Formula; Space group; Functional; Remark; Harmonic mean of the directional hole effective masses [m₀]
C54H58Ge2; P-1; MGGAC; doubtful; 1.637
monoclinic ScOF; P21/c; r2SCAN meta-GGA; doubtful; 1.663